Calculated properties

Formula & Space group & Case & Functional & Result \\
\hline
Mo & Im-3m, no. 229 & N–N interstitial–interstitial complex, 108-site cell, d(N–N) = 3.68 Å, 1 host neighbor in common, CN(N–Mo) = 6 for each & r2SCAN & V_rel(pair) − ΣV_rel(isolated defects) -0.3 Å³; max. displacement of a matrix atom 0.39 Å; q_Bader(N), lower of 2 distinct values -1.52 e; net Bader charge of nitrogen, the higher of its 2 different values -1.51 e; nearest-neighbor N–Mo distance (smaller of 2 distinct values) 1.93 Å; shortest N-Mo interatomic distance, higher of 2 distinct values 1.95 Å \\
NiSi & Pnma, no. 62 & C–C complex, with each C sitting off-centre in its own Ni vacancy,, MnP prototype, supercell of 96 sites, d = 1.56 Å, d_site = 2.65 Å, no host neighbours in common, one C next to 3 Si, the other next to 3 Si and 1 Ni & r2SCAN & V_rel(pair) − ΣV_rel(isolated defects) -0.5 Å³; max. displacement of a matrix atom 0.44 Å; q_Bader(C), lower of 2 distinct values -1.91 e; net Bader charge of carbon, the higher of its 2 different values -1.87 e; nearest-neighbor C–Si distance (smaller of 2 distinct values) 1.89 Å; shortest C-Si interatomic distance, higher of 2 distinct values 1.93 Å \\